DFT results

With GGA-PBEsol, we obtain for an In-for-Co substitution in CoSi2 (cobalt disilicide) (space group Fm-3m) (remark: not checked against measurements) a formation energy above that of the most favorable In site, at the Co-rich extreme where the formation energy of a native defect falls to zero of 1.41 eV, a formation energy above that of the most favorable In site, at the Si-rich extreme where the formation energy of a native defect falls to zero of 0.12 eV and a formation energy relative to the most stable In site, at the midpoint of the chemical potential range of 0.77 eV.